First-principles data

With LAK ΔSCF on r²SCAN geometries, we obtain for an O atom (neighbours Ga at 1.85 Å (which has 4 O), In at 2.06 Å (5 O), In at 2.14 Å (6 O)) in melt-quenched amorphous InGaZnO4 (quench rate 270 K/ps) (melt-quench model no. 5, without defects) (remark: not checked against measurements; a learned potential made the glass) a core-electron binding energy shift ΔCEBE of O 1s from the O mean in the defect-free film of -0.01 eV.